r²SCAN+rVV10 run on a-SiO2 surface with OH coverage of 4.1 nm⁻², etch step (*O)3SiF + Cl2(g) → (*O)2SiClF + *OCl (Cl2 breaking the Si-O back bond), at the Si that starts bonded to F at 1.59, O at 1.60, O at 1.63 and O at 1.63 Å, whose 1.63 Å bond breaks, 1.45 nm² cell (remark: not checked against measurements; one patch of a glass that a learned potential made; one site of one small amorphous model; the reference surface relaxed to a lower form; the surface is metastable, as it has a lower form) finished: initial-state adsorption energy Ead (negative for binding) = -0.44 eV, reaction energy from separated reactants to product = 0.38 eV, reaction energy from separated reactants to product at the most favorable site found = -0.04 eV